Simulation summary

According to LDA, an isolated sheet of ordered In0.5Ga0.5S (remark: doubtful: it includes the strain energy of another functional's geometry) has an enthalpy of mixing from the two-dimensional end members GaS and InS of the same structure type of 12.66 meV per atom.